DFT results

Y2ZnN (space group Cmcm, No. 63)
functional: PBEsol
volume: 18.2 Å³/atom

Cr2BiTe6 (space group P-31m)
functional: HSE06
theoretical band gap: 0.00 eV

NbFeIrNi (space group Pmmm, No. 47), parallel (FM) spin order
functional: PBEsol
volume: 13.0 Å³/atom

Ti2Br5I (space group Amm2)
functional: r²SCAN+D3(BJ)
theoretical band gap: 0.43 eV